First-principles data

HSE06 ΔSCF on r²SCAN+rVV10 geometries run on bare amorphous Al2O3, Cl atom (bonded to Al of the surface) of reacted HfCl4 (split into Cl3Hf (on Al and O) and Cl (on Al)), coverage 0.90 per nm² (remark: its lab check passed, but had no case like this; one small patch, and a learned potential made the glass; other products may be lower) finished: Cl 2p3/2 BE (vs. E_vac of the adsorbate-free surface, one-point calibration to experiment) = 204.24 eV
RPBE ΔSCF on r²SCAN+rVV10 geometries run on bare Mo(110), Cl atom (in Cl3Ta; bonded to Ta) of reacted TaCl5 (split into Cl3Ta (on Mo) and 2 × Cl (on Mo)), coverage 0.89 per nm² (remark: its lab check passed, but had no case like this; other products may be lower; a charge-transfer final state, so the main line may lie higher) finished: Cl 2p3/2 binding energy (referenced to the Fermi level, calibrated to one measured line) = 198.68 eV
r²SCAN ΔSCF on r²SCAN+rVV10 geometries run on clean C54-TiSi₂(001), Cl atom (bonded to Ti of the surface) of reacted MoO2Cl2 (split into ClMoO2 (on Si and Ti) and Cl (on Ti)), areal coverage of 0.64 per square nanometer (remark: its lab check passed, but had no case like this; the thin slab distorts; the surface is metastable, as it has a lower form; other products may be lower) finished: Cl 2p3/2 binding energy (referenced to the Fermi level, calibrated to one measured line) = 198.08 eV
PBEsol ΔSCF on r²SCAN+rVV10 geometries run on Ir(111) (clean surface), Cl atom (bonded to 3 Ir of the surface) of reacted HCl (split into Cl (on Ir) and H (on Ir)), areal coverage of 0.98 per square nanometer (remark: other products may be lower) finished: Cl 2p3/2 binding energy (referenced to the Fermi level, calibrated to one measured line) = 198.94 eV
PBEsol ΔSCF on r²SCAN+rVV10 geometries run on Si0.5Ge0.5(100)-(2×1), with one H on each dimer atom, Cl atom (in ClMoO2; bonded to Mo) of the adsorbed product of the step Si-H* + MoO2Cl2 → Si-MoO2Cl* + HCl, coverage 0.82 per nm² (remark: its lab check passed, but had no case like this; one random arrangement of the alloy; the product may have lower forms; less sure, as electrons probably drifted into a level that the hole pulls down) finished: Cl 2p3/2 BE (vs. E_vac of the adsorbate-free surface, one-point calibration to experiment) = 203.75 eV
RPBE ΔSCF on r²SCAN+rVV10 geometries run on Ru(0001) (clean surface), Cl atom (in Cl4Ta; bonded to Ta, and to Ru of the surface; one of 3 alike) of the adsorbed product of the step TaCl5 → TaCl4* + Cl*, areal coverage of 0.99 per square nanometer (remark: its lab check passed, but had no case like this; the product may have lower forms) finished: Cl 2p3/2 binding energy (referenced to the Fermi level, calibrated to one measured line) = 198.86 eV
PBEsol ΔSCF on r²SCAN+rVV10 geometries run on clean a-InGaZnO₄ slab, Cl atom (bonded to Si, and to Zn of the surface) of intact adsorbed Si2Cl6, areal coverage of 0.86 per square nanometer (remark: its lab check passed, but had no case like this; one small patch, and a learned potential made the glass; at best metastable, as a reacted form is lower) finished: Cl 2p3/2 BE (vs. E_vac of the adsorbate-free surface, one-point calibration to experiment) = 205.72 eV
HSE06 ΔSCF on r²SCAN+rVV10 geometries run on (0001) face of low quartz (α-SiO₂), terminated by geminal silanols at 9.7 per nm², Cl atom (bonded to Hf; one of 4 alike) of intact adsorbed HfCl4, areal coverage of 0.70 per square nanometer (remark: its lab check passed, but had no case like this) finished: Cl 2p3/2 BE (vs. E_vac of the adsorbate-free surface, one-point calibration to experiment) = 204.20 eV
HSE06 ΔSCF on r²SCAN+rVV10 geometries run on bare AlN(10-10), Cl atom (in ClH2Si; bonded to Si, and to Al of the surface) of reacted SiH2Cl2 (split into ClH2Si (on Al and N) and Cl (on Al)), coverage 1.08 per nm² (remark: its lab check passed, but had no case like this; other products may be lower) finished: Cl 2p3/2 BE (vs. E_vac of the adsorbate-free surface, one-point calibration to experiment) = 204.97 eV
PBEsol ΔSCF on r²SCAN+rVV10 geometries run on TiN(111), with a full layer of O in the places of the next N, and H on one O in three, Cl atom (bonded to Al; accepting an H bond from O; one of 3 alike) of intact adsorbed AlCl3, coverage 1.08 per nm² (remark: its lab check passed, but had no case like this; an idealized termination) finished: Cl 2p3/2 binding energy (referenced to the Fermi level, calibrated to one measured line) = 199.59 eV
r²SCAN ΔSCF on r²SCAN+rVV10 geometries run on hydroxylated m-HfO₂(1̄11) slab with 2.3 singly coordinated and 2.3 bridge-bonded OH groups per nm² of surface, Cl atom (in Cl3Hf; bonded to Hf) of reacted HfCl4 (split into Cl3Hf (on Hf and O) and Cl (on Hf)), areal coverage of 0.76 per square nanometer (remark: its lab check passed, but had no case like this; other products may be lower) finished: Cl 2p3/2 BE (vs. E_vac of the adsorbate-free surface, one-point calibration to experiment) = 203.38 eV
RPBE ΔSCF on r²SCAN+rVV10 geometries run on clean RuAl(110), Cl atom (bonded to W, and to Al and Ru of the surface) of intact adsorbed WOCl4, areal coverage of 1.00 per square nanometer (remark: its lab check passed, but had no case like this; at best metastable, as a reacted form is lower) finished: Cl 2p3/2 binding energy (referenced to the Fermi level, calibrated to one measured line) = 198.58 eV
PBEsol ΔSCF on r²SCAN+rVV10 geometries run on Si(100)-(2×1):H with H–Si–Si–H dimers, Cl atom (in ClOS; bonded to S) of reacted SOCl2 (split into ClOS (on Si) and Cl (on Si)), areal coverage of 0.85 per square nanometer (remark: its lab check passed, but had no case like this; other products may be lower; less sure, as electrons probably drifted into a level that the hole pulls down) finished: Cl 2p3/2 BE (vs. E_vac of the adsorbate-free surface, one-point calibration to experiment) = 204.40 eV
r²SCAN ΔSCF on r²SCAN+rVV10 geometries run on pristine monoclinic ZrO₂(1̄11), Cl atom (in ClH2Si; bonded to Si, and to Zr of the surface) of reacted SiH2Cl2 (split into ClH2Si (on O and Zr) and Cl (on Zr)), areal coverage of 0.75 per square nanometer (remark: its lab check passed, but had no case like this; other products may be lower) finished: Cl 2p3/2 BE (vs. E_vac of the adsorbate-free surface, one-point calibration to experiment) = 205.18 eV
r²SCAN ΔSCF on r²SCAN+rVV10 geometries run on β-Si3N4(0001) with 6.0 NH2 and 6.0 NH per nm², Cl atom (bonded to In; one of 3 alike) of intact adsorbed InCl3, coverage 0.67 per nm² (remark: its lab check passed, but had no case like this) finished: Cl 2p3/2 BE (vs. E_vac of the adsorbate-free surface, one-point calibration to experiment) = 202.92 eV
HSE06 ΔSCF on r²SCAN+rVV10 geometries run on bare GaAs(110), Cl atom (bonded to Ga of the surface) of the adsorbed product of the step HfCl4 → HfCl3* + Cl*, coverage 0.74 per nm² (remark: its lab check passed, but had no case like this; the product may have lower forms) finished: Cl 2p3/2 BE (vs. E_vac of the adsorbate-free surface, one-point calibration to experiment) = 202.82 eV
r²SCAN ΔSCF on r²SCAN+rVV10 geometries run on clean NiSi(010) slab (Miller indices referred to the Pnma cell with b shortest), Cl atom (bonded to Si of the surface; one of 2 alike) of reacted Cl2 (split into 2 × Cl (on Si)), areal coverage of 0.89 per square nanometer (remark: its lab check passed, but had no case like this; the thin slab distorts; the surface is metastable, as it has a lower form; other products may be lower) finished: Cl 2p3/2 binding energy (referenced to the Fermi level, calibrated to one measured line) = 198.61 eV
PBEsol ΔSCF on r²SCAN geometries run on W(110)/monoclinic HfO₂(010)/W(110) with an excess of 5.6 O atoms nm⁻², added Cl atom (bonded to 2 W at 2.57 to 2.58 Å and 2 Hf at 2.74 to 2.96 Å; 2.1 Å into the monoclinic HfO2(010) from the electrode's outer plane) at Cl on O's site (2.1 Å into the monoclinic HfO2(010) from the electrode's outer plane) in a stack (remark: atoms' shifts narrowly missed their lab check; one small model of the interface; includes a wider rearrangement of the stack; atoms move off their sites; the oxide's binding energies are probably too high) finished: Cl 2p3/2 binding energy relative to the Fermi level, calibrated to one measured line = 199.91 eV
RPBE ΔSCF on r²SCAN+rVV10 geometries run on clean NiAl(110), Cl atom (bonded to In) of intact adsorbed InCl3, areal coverage of 1.08 per square nanometer (remark: its lab check passed, but had no case like this; a charge-transfer final state, so the main line may lie higher) finished: Cl 2p3/2 binding energy (referenced to the Fermi level, calibrated to one measured line) = 198.11 eV
r²SCAN ΔSCF on r²SCAN+rVV10 geometries run on clean Si-Co-Si trilayer-terminated CoSi₂(111), Cl atom (in Cl2Si; bonded to Si; one of 2 alike) of reacted SiCl4 (split into Cl2Si (on Co) and 2 × Cl (on Co and Si)), areal coverage of 0.91 per square nanometer (remark: its lab check passed, but had no case like this; other products may be lower) finished: Cl 2p3/2 binding energy (referenced to the Fermi level, calibrated to one measured line) = 199.22 eV
PBEsol ΔSCF on r²SCAN+rVV10 geometries run on Co(0001) (clean surface), Cl atom (bonded to 3 Co of the surface; one of 2 alike) of reacted Si(nPr)Cl3 (split into C3H7ClSi (on Co) and 2 × Cl (on Co)), areal coverage of 1.19 per square nanometer (remark: its lab check passed, but had no case like this; other products may be lower) finished: Cl 2p3/2 binding energy (referenced to the Fermi level, calibrated to one measured line) = 198.78 eV
RPBE ΔSCF on r²SCAN+rVV10 geometries run on bare Cu(111), Cl atom (in CH3Cl2Si; bonded to Si, and to Cu of the surface) of reacted SiMeCl3 (split into CH3Cl2Si (on Cu) and Cl (on Cu)), coverage 1.14 per nm² (remark: its lab check passed, but had no case like this; other products may be lower) finished: Cl 2p3/2 binding energy (referenced to the Fermi level, calibrated to one measured line) = 199.00 eV
PBEsol ΔSCF on r²SCAN+rVV10 geometries run on gaseous chlorodimethylaluminium dimer ([AlMe2Cl]2), Cl atom (bonded to 2 Al; one of 2 alike), isolated molecule (remark: its lab check passed, but lacked some of these elements) finished: Cl 2p3/2 core ionization energy (vacuum-level reference, calibrated using one measured peak) = 206.03 eV, Cl 2p3/2 binding energy shift relative to Cl bonded to H in gas-phase HCl = -1.36 eV